DFT results

Calculations on randomly placed interstitial O atoms in Mo in Im-3m (3.0 per 100 lattice sites) with LDA on PBEsol geometries yield an electronic density of states at the Fermi energy, N(EF) of 0.64 states/(eV atom).

With PBEsol on rescaled r²SCAN geometries, we obtain for a freestanding 0.75-nm-thick (101)-oriented thin film of Al2Cu in I4/mcm (12 atomic layers, both faces Al-terminated and cut 0.34 Å above the next Cu layer) an electronic density of states at the Fermi energy, N(EF) of 0.322 states/(eV atom).

With RPBE on rescaled r²SCAN geometries, we obtain for an isolated [0001] nanowire with a diameter of 1.18 nm, made of MoP in P-6m2 (24 atoms per repeat, as Mo12P12) an electronic density of states at the Fermi energy, N(EF) of 0.815 states/(eV atom).

With DFT-PBEsol, we obtain for vacancies created by randomly removing Al atoms in AlMo3 in Pm-3n (12.0 per 100 lattice sites, or 48% of the Al sites) an electronic density of states at the Fermi energy, N(EF) of 0.83 states/(eV atom).

Calculations on vacancies created by randomly removing N atoms in Mo2N in I41/amd (12.0 per 100 lattice sites, or 36% of the N sites) with DFT-PBEsol (remark: the perfect host distorts too; even the perfect host changes shape in PBEsol, so it may not keep this structure; a cell changed shape, which a film might not allow) yield an electronic density of states at the Fermi energy, N(EF) of 0.67 states/(eV atom).

With LDA on PBEsol geometries, we obtain for randomly placed Si atoms on Ta sites in TaN in Fm-3m (2.9 per 100 lattice sites, or 6% of the Ta sites) (remark: the perfect host distorts too) an electronic density of states at the Fermi energy, N(EF) of 0.30 states/(eV atom).

Calculations on an isolated [110] nanowire with a diameter of 0.96 nm, made of NbAs in I41md (20 atoms per repeat, as Nb10As10) with DFT-r2SCAN (remark: partly reconstructed from the ideal cut) yield an electronic density of states at the Fermi energy, N(EF) of 0.496 states/(eV atom).

With r²SCAN on rescaled PBEsol geometries, we obtain for a freestanding 1.21-nm-thick (100)-oriented thin film of Co in Fm-3m (7 atomic layers) an electronic density of states at the Fermi energy, N(EF) of 0.654 states/(eV atom).

Calculations on amorphous Ir65N35 (melt-quenched) with LDA on PBEsol geometries (remark: some light atoms bonded to each other; partly a metal with trapped N2 molecules; its elements have begun to separate, so it may depend on the cell's size; not fully relaxed; a learned potential made the glass) yield a Fermi-level density of states of 0.72 states/(eV atom).

Calculations on a freestanding 3.04-nm-thick (110)-oriented thin film of AlNi in Pm-3m (15 atomic layers, with 8.6 H atoms/nm² adsorbed in an ordered layer on the top face) with DFT-r2SCAN yield a DOS(EF) normalised by the number of atoms in the conductor of 0.385 states/(eV atom).

With DFT-PBEsol, we obtain for amorphous CaSi2 (melt-quenched) (remark: a learned potential made the glass) a Fermi-level density of states of 0.25 states/(eV atom) and an energy above the R-3m crystal of 0.167 eV/atom.

With LDA on PBEsol geometries, we obtain for chemical (antisite) disorder in RuSi in Pm-3m (long-range order parameter 0.91, where 1 is ordered and 0 random) an electronic density of states at the Fermi energy, N(EF) of 0.24 states/(eV atom) and an excess energy per atom over the defect-free crystal of 0.129 eV/atom.